First-principles data

formula; symmetry; method; remark; result
Mg₃Y₃AgSi₂; P-62m, #189; PET-OMat-S (machine-learned potential); -; V/N 22.0 A^3/atom
PdAu₂Sn₄; R-3m, #166; DFT (PBEsol); without LO-TO splitting; highest Γ-point phonon frequency 181 cm⁻¹